Computed values

Compound, Space group, Case, Method, Remark, Result, measured
Co7In, "Fm-3m, no. 225", cell parameters taken from Rh7In, LDA, -, density of states within about 0.2 eV of the Fermi level 1.914 states/eV per atom; spin polarisation near the Fermi level -79.39 %; largest spin moment on one atom 1.803 μB, -
BaRh2GeAs, "I4mm, no. 107", -, vdW-DF2, -, density of states within about 0.2 eV of the Fermi level 0.579 states/eV per atom, -
TaPdGe, P63mc, -, r2SCAN, -, "density of states within about 0.2 eV of the Fermi level 0.582 states/eV per atom; Drude plasma energy (mean over directions) 2.834 eV; Drude plasma energy (in the basal plane) 2.172 eV; Drude plasma energy (along c) 3.828 eV; resistivity times mean free path, ρλ (mean over directions) 20.31 10⁻¹⁶ Ω m²; resistivity times mean free path, ρλ (in the basal plane) 31.83 10⁻¹⁶ Ω m²", -
HfAlC2, P4/mmm, -, PBEsol, -, density of states within about 0.2 eV of the Fermi level 0.591 states/eV per atom; mean Fermi velocity 4.445 10⁵ m/s, -
Rh5Cd, "P4/mmm, no. 123", +2.4% uniaxial deformation along [110], HSEsol, -, "density of states within about 0.2 eV of the Fermi level 0.869 states/eV per atom; energy relative to the unstrained cell 6.401 meV/atom; uniaxial stress, positive in tension 6.247 GPa", -
Hf5BN4, "I4/m, no. 87", -, r²SCAN+rVV10+SOC, -, density of states within about 0.2 eV of the Fermi level 0.242 states/eV per atom, -
MgY3N, Pm-3m, -, r2SCAN, -, density of states within about 0.2 eV of the Fermi level 1.014 states/eV per atom; shear modulus (Hill average) 51.23 GPa; Young's modulus (Hill average) 125.2 GPa; elastic constant C11 130.3 GPa; elastic constant C12 47.64 GPa; elastic constant C44 59.13 GPa, -
Si3C, C2/m, -1.5% biaxial strain in the (001) plane, PBEsol, -, density of states within about 0.2 eV of the Fermi level 0.276 states/eV per atom, -
Li2ZrP2, P-3m1, -, r2SCAN, -, density of states within about 0.2 eV of the Fermi level 0.051 states/eV per atom, -
Ag3BiS4, "I-42m, no. 121", -, PBEsol, -, density of states within about 0.2 eV of the Fermi level 0.566 states/eV per atom; shear modulus (Hill average) 11.31 GPa; Young's modulus (Hill average) 32.01 GPa; elastic constant C11 72.09 GPa; elastic constant C12 58.78 GPa; elastic constant C13 58.66 GPa, -
ZrBiSe, "Immm, no. 71", cell parameters taken from ZrSbSe, MS-PBEl, -, density of states within about 0.2 eV of the Fermi level 0.198 states/eV per atom, -
Zr4C2AsSe, "P-6m2, no. 187", -, HSE12s+SOC, -, density of states within about 0.2 eV of the Fermi level 0.325 states/eV per atom, -
Hf2ZrS4Te2, "P3m1, no. 156", under an applied pressure of 2 GPa, r²SCAN+D3(BJ), -, density of states within about 0.2 eV of the Fermi level 0.211 states/eV per atom, -
CsCl-type FeSi, -, -, PBEsol, "doubtful: the average over energy may be far from the value at the Fermi level itself, and can even change the other way", density of states within about 0.2 eV of the Fermi level 0.353 states/eV per atom, -
Mo6PtRh, Pm-3, -, HSE06, doubtful, density of states within about 0.2 eV of the Fermi level 0.601 states/eV per atom, -
CGeSi3, "R3m, no. 160", -, mBEEF, -, density of states within about 0.2 eV of the Fermi level 0.078 states/eV per atom, -
CaCu4P2, "R-3m, no. 166", -, optB88-vdW, -, density of states within about 0.2 eV of the Fermi level 0.180 states/eV per atom, -
Cu3AsTe2Se2, "C2, no. 5", -, WC, -, density of states within about 0.2 eV of the Fermi level 0.357 states/eV per atom, -
2H-NbS2, -, -, LDA, -, density of states within about 0.2 eV of the Fermi level 0.856 states/eV per atom, -
hcp Co, -, sheared by +4.5% between the [1-100] and [0001] axes, HSE06, doubtful: it relaxed to a cell whose proportions differ from the given one's by over 8%, density of states within about 0.2 eV of the Fermi level 0.472 states/eV per atom; spin polarisation near the Fermi level -54.58 %; largest spin moment on one atom 2.032 μB; energy relative to the unstrained cell -57.01 meV/atom; shear stress -1.927 GPa, "unstrained Co (P63/mmc): ordered moment 1.72 μB (for Co, 0 K, neutron diffraction)"
Au, "Fm-3m, no. 225", -, r2SCAN, -, "density of states within about 0.2 eV of the Fermi level 0.270 states/eV per atom; mean Fermi velocity 14.26 10⁵ m/s; Drude plasma energy (mean over directions) 9.140 eV; resistivity times mean free path, ρλ (mean over directions) 8.512 10⁻¹⁶ Ω m²", plasma energy 8.83 eV (optical constants)
Sc4As3Te, Cmmm, -, r2SCAN, -, density of states within about 0.2 eV of the Fermi level 0.275 states/eV per atom, -
Ag4Cu, "Immm, no. 71", -, LDA, -, density of states within about 0.2 eV of the Fermi level 0.260 states/eV per atom, -
Zr2AgAl, P4/mmm, -, HISS, -, density of states within about 0.2 eV of the Fermi level 0.731 states/eV per atom; mean Fermi velocity 3.921 10⁵ m/s, -